Crystal	Case	Method	Remark	Result
the reaction RuOF4* → RuOF3* + F* on Ru(0001) precovered with 15.7 Zn per nm²	1.02 nm² cell	optB88-vdW//rev-vdW-DF2	the same calculation in rev-vdW-DF2 missed its lab check on clean surfaces' barriers; an adsorbed state may be short-lived; the barrier may be far too high, as the path may not begin at the reactant's lowest pose	activation barrier from the adsorbed reactant 0.44 eV
reaction IrCp(CO)2* → IrCp(CO)* + CO* on Ir(111) precovered with 1.9 (Cp) per nm²	1.61 nm² cell	optB88-vdW//rev-vdW-DF2	the same calculation in rev-vdW-DF2 missed its lab check on clean surfaces' barriers; an adsorbate's ring lies on the surface, and has nearly left its metal; the layer has a lower arrangement that the search missed	activation barrier from the adsorbed reactant 0.01 eV
*Al(CH3)Cl → *Al(CH3) + *Cl over Rh(100)	-	optB88-vdW//rev-vdW-DF2	the same calculation in rev-vdW-DF2 missed its lab check; the path may rise further; only an estimate, as no saddle converged	activation barrier from the adsorbed reactant 0.40 eV
MoF6* → MoF5* + F* on Mo(321) precovered with 5.4 Si/nm²	1.11 nm² cell	optB88-vdW//rev-vdW-DF2	the same calculation in rev-vdW-DF2 missed its lab check on clean surfaces' barriers; further bonds break past the saddle	activation barrier from the adsorbed reactant 0.38 eV; energy of the transition state relative to the gas-phase reactant -1.86 eV